Simulation summary

r²SCAN+rVV10 with HSE06 band edges run on cubic HfO2(110)/orthorhombic SnS(100) interface finished: valence offset (film less substrate) = -2.59 eV, conduction offset (film less substrate) = 1.62 eV
r²SCAN+rVV10 with HSE06 band edges run on hexagonal Si3N4(10-10)/tetragonal AlGaAs2(100) [zincblende (110)] interface finished: valence offset (film less substrate) = -1.04 eV, conduction offset (film less substrate) = 3.00 eV
r²SCAN+rVV10 with HSE06 band edges run on tetragonal WO3(001)/tetragonal SnO(001) interface finished: valence offset (film less substrate) = -2.00 eV, conduction offset (film less substrate) = -0.58 eV
r²SCAN+rVV10 with dielectric-dependent hybrid r²SCAN band edges run on tetragonal CuBSe2(103)/tetragonal CuAlS2(103) interface (remark: not checked against measurements) finished: valence offset (film less substrate) = 1.04 eV, conduction offset (film less substrate) = -0.03 eV
r²SCAN+rVV10 with HSE06 band edges run on hexagonal YSF(0001)/orthorhombic DyCl3(001) interface (remark: 4f levels left out) finished: valence offset (film less substrate) = 1.00 eV, conduction offset (film less substrate) = -0.25 eV
r²SCAN+rVV10 with HSE06 band edges run on cubic Mg3NF3(100)/cubic HfPdSn(100) interface finished: valence offset (film less substrate) = -2.37 eV, conduction offset (film less substrate) = 2.53 eV
r²SCAN+rVV10 with HSE06 band edges run on tetragonal Sr3SiO5(101)/orthorhombic BaH2(001) interface finished: valence offset (film less substrate) = -0.45 eV, conduction offset (film less substrate) = 1.28 eV
r²SCAN+rVV10 with HSE06 band edges run on Imma Zn2SnO4(001) [spinel (100)] on Fm-3m SnF3(100) finished: valence offset (film less substrate) = 0.83 eV, conduction offset (film less substrate) = -0.32 eV